Calculations on Co6FeCr (P-6m2, no. 187) with DFT-r2SCAN yield a nearest neighbours (Co–Co) of 2.45 Å, a nearest neighbours (Cr–Co) of 2.50 Å and a nearest neighbours (Fe–Co) of 2.50 Å.

Calculations on Pt3IrRh4 (C2/m, no. 12) with DFT-r2SCAN yield a nearest neighbours (Ir–Pt) of 2.70 Å, a nearest neighbours (Rh–Pt) of 2.70 Å and a nearest neighbours (Rh–Ir) of 2.72 Å.

With DFT-r2SCAN, we obtain for CrFe2Si (Fm-3m, no. 225) a nearest neighbours (Fe–Cr) of 2.41 Å and a nearest neighbours (Fe–Si) of 2.41 Å.

With r²SCAN+rVV10, we obtain for Cs6HF5 (C2/m, no. 12) a nearest neighbours (Cs–F) of 2.93 Å and a nearest neighbours (Cs–H) of 3.05 Å.

Calculations on InTlBrCl (R3m, no. 160) with r²SCAN+rVV10 yield a nearest neighbours (In–Cl) of 3.17 Å, a nearest neighbours (Tl–Cl) of 3.19 Å and a nearest neighbours (In–Br) of 3.26 Å.

Calculations on CsCuF6 (R-3m) with DFT-r2SCAN yield a nearest neighbours (Cu–F) of 1.76 Å and a nearest neighbours (Cs–F) of 3.20 Å.

With DFT-r2SCAN, we obtain for Mo4ErNa5O16 (I41/a, no. 88) a nearest neighbours (Mo–O) of 1.74 Å, a nearest neighbours (Na–O) of 2.29 Å and a nearest neighbours (Er–O) of 2.34 Å.

Calculations on TiK2O2S (C2/c, no. 15) with DFT-r2SCAN yield a nearest neighbours (Ti–O) of 1.88 Å, a nearest neighbours (Ti–S) of 2.29 Å and a nearest neighbours (K–O) of 2.77 Å.